First-principles data

- amorphous SiO2 surface with an OH density of 4.1 nm⁻², reaction [C2H3O2]* + Hf(OtBu)4 → OtBu* + [C2H3O2]Hf(OtBu)3 (Hf(OtBu)4 = tetrakis(tert-butoxo)hafnium) at a full inhibitor layer of acetic acid (bound by AcOH + OH* → C2H3O2* + H2O; 3.4 per nm²), less one molecule per cell,, surface cell area 1.45 nm², p = 10 Pa: transition-state theory on r2SCAN+rVV10 (remark: not checked against measurements; one patch of a glass that a learned potential made; the slab has a lower form; with estimated vibrations) base-10 logarithm of the per-site net rate in s⁻¹ at 150 °C, assuming no competing reactions -3.7, base-10 logarithm of the per-site net rate in s⁻¹ at 250 °C, assuming no competing reactions -4.3, base-10 logarithm of the per-site net rate in s⁻¹ at 350 °C, assuming no competing reactions -4.6